Computed values

Mn₃Sb₂S₆ (Cmc2₁) by r2SCAN+rVV10 -> ΔH_f -0.70 eV atom⁻¹
HgCd₂ZnSb₄ (P2₁), temperature: 300 by Boltzmann equation in r2SCAN -> average lattice thermal conductivity at 300 K from the Boltzmann transport equation with r2SCAN 0.48 W/(m·K), lattice thermal conductivity along the least conductive direction at 300 K (BTE, r2SCAN) 0.43 W/(m·K), r2SCAN Boltzmann-transport lattice thermal conductivity anisotropy (highest/lowest direction) at 300 K 1.26, r2SCAN BTE mode-averaged phonon linewidth normalized by frequency at 300 K 5.66 %, off-diagonal share of the lattice thermal conductivity at 300 K from r2SCAN Boltzmann transport 26.48 %